compound, space group, case, functional, remark, result
polar orthorhombic HfO₂ (space group 29) with a cation-site Sn fraction of 6.25%, -, "(001) film at 0% biaxial strain, one quasi-random Hf30Sn2O64 cell, uniform polarization reversal with the polar and spacer layers swapping roles", LDA, the same calculation in r2SCAN+rVV10 missed its lab check; real films switch at far lower fields, "forward-switching intrinsic Ec, from the steepest gradient of the energy–polarization path 17.5 MV/cm; intrinsic coercive field from max. dE/dP along the path, backward switching 17.6 MV/cm"
bare β-Ga2O3(010), -, "S atom (bonded to H and C, and to Ga of the surface; donating an H bond to O) of intact adsorbed EtSH, coverage 0.73 per nm²", r2SCAN+rVV10, "the surface is metastable, as it has a lower form; at best metastable, as a reacted form is lower", d_S-H 1.38 Å; d_S-C 1.83 Å; adsorbate–surface S–Ga bond length 2.38 Å; d(H···O) of the donated H-bond 1.78 Å; height relative to the topmost heavy atom of the surface before adsorption 1.9 Å
zinc-blende Si₀.₅Ge₀.₅, -, "pair made of oxygen in an interstitial position and hydrogen in an interstitial position, an ordered alloy, net spin 0 μB at charge +1 and 1 μB at charge 0, in a metastable form at charge +1", DD-r2SCAN, one charge is never the lowest (negative U); one vibration describes it poorly; such values missed their lab check, Huang–Rhys S of the final charge state +1 after a vertical transition at the geometry of charge state 0 19; effective phonon frequency ħΩ for charge state +1 in the +1/0 configuration coordinate diagram 39 meV; Huang–Rhys S of the final charge state 0 after a vertical transition at the geometry of charge state +1 4.8; effective phonon frequency ħΩ for charge state 0 in the +1/0 configuration coordinate diagram 43 meV; PL band width W(0 K) for electron capture by the +1 state 0.04 eV
"loss of one H atom from adsorbed CH₃CH₂I to the Ir(111) surface, leaving CH₃CHI* and H*, at a CO precoverage of 7.8 per nm²", -, 1.03 nm² cell, r2SCAN+rVV10//rev-vdW-DF2, "the same calculation in rev-vdW-DF2 missed its lab check on clean surfaces' barriers; the layer rearranges into a higher form than its reference, and a lower one may exist; an adsorbed state may be short-lived; the barrier may be too high, as the path starts above the reactants' lowest state", reverse barrier referenced to the products adsorbed separately 1.25 eV
a Si dangling bond (backed by three Si) near the interface of HfO2 on Si(001), -, "0.7 Å into the Si from interface 2, the lower (001) face of Si against HfO2, total charge 0, reaction: Si• + H2O → Si-OH + H", r2SCAN + harmonic transition-state theory, "one path at one site in one model; the bonds that change differ from those named; the released atom ends up bonded, not free; only one step of a longer route, starting from an intermediate; only H's modes are counted; no tunnelling; not checked against measurements", reverse H/D kinetic isotope effect at 125 °C 3.2; reverse H/D kinetic isotope effect at 400 °C 2.0
rhombohedral Sb2Te3, R-3m, interstitial W, r2SCAN+rVV10 with HSE06 band edges, "an unsure finite-size correction; a lower state may be missing; spin-orbit coupling matters here, and is left out; less sure for a partly filled d or f shell; a charge may not be stable; this method missed its lab check", charge-state transition level (0/2+) referenced to the VBM 0.11 eV; charge-state transition level (0/2+) under the CBM 0.33 eV
pristine Co(0001), -, "Ru atom (bonded to 7 C, and to Co of the surface) of intact adsorbed tricarbonyl(1,3-cyclohexadiene)ruthenium, coverage 1.19 per nm²", RPBE ΔSCF on r2SCAN+rVV10 geometries, "its lab check passed, but had no case like this; its calibration, in a metal, may not carry over; less sure for a transition metal in a compound", Ru 3d5/2 core-level binding energy relative to EF (calibrated against one experimental peak) 280.45 eV
bare Mo(110) surface, -, "band of the antisymmetric C-H stretch of CH3 bonded to N (2 modes per cell) at the reacting site before the step NMe2* → MeN=CH2* + H* (earlier: NMe2 is adsorbed alone), 1.1 nm² cell", r2SCAN+rVV10, such values missed their lab check in r2SCAN+rVV10, harmonic vibrational frequency of the band's lowest mode 3024 1/cm; ω_harm (highest mode of the band) 3029 1/cm
amorphous gallium zinc oxide with an atomic Ga:Zn ratio of 1:2, -, "O atom (bonded to 1 Ga and 2 Zn at 1.84 to 1.95 Å), defect-free, quenched sample 7", LAK on r2SCAN geometries, such values missed their lab check; a learned potential made the glass, C_Q(¹⁷O) 3.91 MHz
pristine Cu(111), -, "C atom (bonded to 3 H and C; one of 4 alike) of intact adsorbed SiH2(NEt2)2, coverage 0.67 per nm²", RPBE ΔSCF on r2SCAN+rVV10 geometries, "its lab check passed, but had no case like this; the hole is probably overscreened in this small cell; a charge-transfer final state, so the main line may lie higher", C 1s core-level binding energy relative to EF (calibrated against one experimental peak) 285.46 eV
Si vacancy with added H near the interface of pseudomorphic Si0.75Ge0.25 on Si(001), -, 3.4 Å into the Si from interface 1, HSE06, one site in one model; a nearby site is lower; a lower state of another sort isn't counted; not checked against measurements, "passivation energy referenced to molecular H₂ (negative = exothermic, EF at mid-gap of Si₀.₇₅Ge₀.₂₅) -0.80 eV"
originally bare wurtzite ZnO(10-10) on which O has been replaced by 2 Cl at 0.7 per nm², -, "recoil ejection of ZnCl from the surface, kick along the outward normal to the group ZnCl as a whole with ligands that it shared with its neighbours, which has 2 Zn-O, 1 Zn-Cl and 1 Cl-Zn bonds to the surface and whose Zn lies 1.71 Å below the highest atom, 1.34 nm² cell at 0 K", RPBE on r2SCAN geometries, not checked against measurements, unrelaxed removal energy of neutral ZnCl (all atoms fixed) 4.20 eV
CH₂CHCH_ads → CH₂CCH_ads + H_ads on aluminum-terminated Ni₂Al₃(10-11), -, -, harmonic transition-state theory on RPBE//rev-vdW-DF2, -, "log10 of the forward rate constant in s⁻¹ at 200 °C -0.2; log10 of the forward rate constant in s⁻¹ at 300 °C 2.1; log10 of the forward rate constant in s⁻¹ at 400 °C 3.7; log10 of the reverse rate coefficient in s⁻¹ per surface site at 300 °C, for unit coverages of the reacting species 1.4"
monoclinic zirconium(IV) oxide, P2₁/c, "pair made of a substitutional gallium impurity at the zirconium site and a substitutional carbon impurity at the oxygen site, charge 0, spin 1/2, on the O site with 3 Zr at a mean 2.09 Å, about C1 symmetry, nucleus: Zr with 7 O at 2.04 to 2.35 Å, 3.32 Å from the atom with the most spin", PBEsol on HSE06 geometries, this charge is never the stable one; the isotropic part is numerically unsure by about 3 MHz; the isotropic part lacks core polarization, isotropic ⁹¹Zr HFCC -8.08 MHz
bromellite (beryllium monoxide), -, substitutional gadolinium impurity at the beryllium site, DD-RSH-CAM, -, "r_min(Gd–O), charge state q = +1 2.06 Å; distance of the Gd atom from the lattice site, charge +1 0.02 Å; r_min(Gd–O), charge state q = 0 2.10 Å; distance of the Gd atom from the lattice site, charge 0 0.12 Å; r_min(Gd–O), charge state q = -1 2.07 Å; distance of the Gd atom from the lattice site, charge -1 0.39 Å"
α-cristobalite SiO2(101) with 4.9 single silanols per nm², -, "band of the Si-O stretch of O bonded to Hf and Si (mixed with the Hf-O stretch of O bonded to Hf and Si; one mode per cell) at the reacting site after the step O-Hf(C5H5)(NMe2)2* → O-HfH(C5H5)(NMe2)* + MeN=CH2 (earlier: HfCp(NMe2)3 binds at O-H and loses NMe2 as HNMe2), 1.6 nm² cell", rev-vdW-DF2, such values missed their lab check in r2SCAN+rVV10; the product may have lower forms, harmonic wavenumber 1015 1/cm
cubic zirconium(III) nitride, Fm-3m, "random substitution of zirconium by copper, 12.0 per 100 lattice sites, or 24% of the Zr sites", PBEsol, the lattice partly rebuilt itself on relaxing; not fully relaxed, typical nearest-neighbor distance d(Cu–Cu) 2.56 Å; typical shortest Cu–Zr distance for each Cu atom 2.75 Å; typical shortest Cu–N distance for each Cu atom 1.89 Å; typical nearest-neighbor distance d(Zr–Zr) 3.16 Å; typical shortest Zr–N distance for each Zr atom 2.17 Å; typical nearest-neighbor distance d(N–N) 3.01 Å
Hf₀.₂₅Zr₀.₇₅O₂ (polar orthorhombic Pca2₁) doped with Gd on 6.25% of the cation sublattice and charge-balanced by vacancies on 1.56% of O sites, -, "stress-free, one quasi-random Zr23Hf7Gd2O63 cell", PBEsol, not checked against measurements, a lattice parameter 5.266 Å; lattice constant b 5.061 Å; lattice parameter c 5.095 Å
C, Fd-3m, "S on C's site next to S on C's site, charge +1, C2h symmetry, atom: the other of the defect's two S, with 3 C and 1 S as neighbours", HSE06 at r2SCAN's lattice, -, highest local vibrational mode (LVM) frequency with only this atom allowed to move 849 1/cm
4H-carborundum, -, "pair made of a substitutional chlorine impurity at the carbon site and a substitutional aluminum impurity at the silicon site, 4H polytype, charge 0, on the Si site with 4 C at 1.89 to 1.90 Å and the C site with 4 Si at 1.88 to 1.90 Å, atom: Al with 3 C at 1.91 Å and 1 Cl at 2.28 Å, part of the defect", HSE06 ΔSCF on r2SCAN geometries, "such values missed their lab check, which had only other elements", ΔEB(Al 2p) relative to Al_Si (q = -1) 1.39 eV
amorphous In-Ga-Zn-O (In:Ga:Zn = 4:1:1), -, hydroxyl's O at interstitial H (charge +1), r2SCAN ΔSCF, a learned potential made the glass; some sites aren't minima in HSE06; some sites include a lasting rearrangement of the glass, 1σ scatter in ΔEB(O 1s) over 30 sites 0.41 eV
amorphous InGaZnO₄ surface with 6.9 OH groups per square nanometer, -, "reaction O-H* + Zr(NEtMe)4 → O-Zr(NEtMe)3* + HNEtMe (first ligand exchange), 1.16 nm² cell", r2SCAN+rVV10, not checked against measurements; crowded by its periodic images; one patch of a glass that a learned potential made, adsorption energy prior to reaction (negative values indicate binding) -2.47 eV
amorphous In-Ga-Zn-O (In:Ga:Zn = 1:1:4), -, "O atom (bonded to 1 In, 1 Ga and 2 Zn; 3.24 Å from the defect) at an O vacancy holding one H (charge +1; as H on metal; the missing O was bonded to 1 Ga and 2 Zn; nearest metals Ga at 1.8 Å, Zn at 2.1 Å, Zn at 2.8 Å, Zn at 3.2 Å and Zn at 3.3 Å)", r2SCAN, "not checked against measurements; a learned potential made the glass; without the cell's charged background, about 0.2 eV higher per unit of positive charge; with the core hole its sign may differ", "initial-state O 1s core-level shift (CLS) from the mean O binding energy in the defect-free film 0.38 eV; ΔEB(O 1s, initial state) with respect to the same site in the defect-free cell 0.09 eV"
SiO2 on Si(001), -, "added O atom (bonded to 2 Si at 1.64 to 1.65 Å with an angle of 136°; 0.7 Å into the Si from the interface) at a Si dangling bond (backed by three Si, a model of the Pb1 centre) with added O (charge 0; spin moment 1 μB; 0.6 Å into the Si from the interface) in a stack", PBEsol ΔSCF on HSE06 geometries, atoms' shifts narrowly missed their lab check; one small model of the interface; the mean of any spin-split line; the defect has rebonded away from its first site; includes this model's interface dipole, O 1s CLS vs. mean BE inside defect-free a-SiO₂ -1.58 eV
cubic tungsten mononitride, Pm-3m, "bound Br–vacancy pair, with the vacancy on the N site,, Br next to 4 W and 8 N", RPBE on rescaled r2SCAN geometries, "not checked against measurements; the lowest interstitial has a host atom off its site, which may take a high barrier to reach; in the undisturbed crystal it would dissolve less, bind to vacancies much more strongly and perhaps move faster; the small cell strains the interstitial, raising its energy; the small cell strains the trapped impurity, raising its energy", "vacancy trapping energy of interstitial bromine neglecting zero-point energy (positive when trapping is favorable) 2.82 eV; Br–vacancy binding energy (relative to interstitial Br, positive for attraction, with r2SCAN ZPE correction) 2.82 eV"
amorphous In-Ga-Zn-O (In:Ga:Zn = 1:3:2), -, "O atom (bonded to 3 Ga and 1 Zn; 3.63 Å from the defect) at interstitial H (charge +1; as a hydroxyl; nearest metals Zn at 2.3 Å, In at 2.6 Å, Ga at 2.8 Å, Zn at 2.9 Å and Ga at 2.9 Å)", r2SCAN, such values missed their lab check; a learned potential made the glass; includes a lasting rearrangement of the glass, C_Q(¹⁷O) -3.77 MHz; electric field gradient asymmetry parameter 0.49
amorphous In-Ga-Zn oxide (In:Ga:Zn = 2:3:1), -, "O atom (bonded to 4 In; 2.94 Å from the defect) at an O vacancy (charge 0; the missing O was bonded to 3 In; nearest metals In at 1.8 Å, In at 2.0 Å, In at 2.5 Å, Zn at 3.4 Å and Ga at 3.5 Å)", LAK on r2SCAN geometries, such values missed their lab check; a learned potential made the glass, C_Q(¹⁷O) 3.76 MHz
monoclinic hafnium(IV) oxide, -, "pair made of a substitutional scandium impurity at the hafnium site and a substitutional carbon impurity at the oxygen site, charge +1, at a 3-fold site of O, C1 symmetry, atom: the defect's C, with 1 O, 1 Sc and 2 Hf as neighbours", r2SCAN, the ground state's spin is unsure, "on-site force constant along the stiffest axis (all other atoms fixed) 43.3 eV/Å²; intermediate principal value of the onsite force-constant tensor Φii (all other atoms clamped) 8.51 eV/Å²; on-site IFC (softest axis, other atoms fixed) 7.28 eV/Å²"
interstitial K near the interface of Si4O5N2 on Si(001), -, "0.3 Å into the Si from interface 2, bonded to 1 H + 2 N + 6 O at charge +1, bonded to 1 H + 2 N + 2 O + 2 Si at charge -1", HISS, one site in one model; one charge is only metastable; includes a wider rearrangement of the stack; its depth differs with its charge; the same calculation in HSE06 missed its lab check, (+1/0) charge transition level above the Si VBM 3.61 eV; (+1/-1) charge transition level above the Si VBM 2.53 eV
gallium mononitride, -, "substitutional niobium impurity at the gallium site, charge +1, 1 unpaired electron", PBEsol, "from a small supercell, whose images affect the defect strongly; sensitive to a small gap between the defect's levels", on-site spring constant k_min of niobium in the most compliant direction 15.9 eV/Å²; on-site IFC of Nb (intermediate axis) 18.0 eV/Å²; Nb self-force constant along the stiffest principal axis 31.4 eV/Å²
regular As-As bond near the Al₂O₃/As-terminated In₀.₅Ga₀.₅As(001) interface, -, "1.2 Å into the In0.5Ga0.5As from interface 1, the upper As-terminated (001) face of In0.5Ga0.5As against Al2O3, total charge 0, reaction: among the atoms of As-As + HCl, a step that breaks As-As and As-H and forms As-As and As-H", r2SCAN, one path at one site in one model; a more direct path may be much lower; not checked against measurements, "ETS − E(site⁰) − E(HCl, gas) 0.80 eV"
"step SiH₃SiH₂SiH₂* → SiH₃SiH₂* + SiH₂* on the tetragonal polymorph of MoSi₂, (110) facet, Mo/Si-terminated", -, -, harmonic transition-state theory on r2SCAN+rVV10//rev-vdW-DF2, the same calculation in rev-vdW-DF2 missed its lab check on barriers; a bond is so stretched that an adsorbate may be little more than its pieces, log10 of the forward rate constant in s⁻¹ at 200 °C 7.3; log10 of the forward rate constant in s⁻¹ at 300 °C 8.3; log10 of the forward rate constant in s⁻¹ at 400 °C 9.0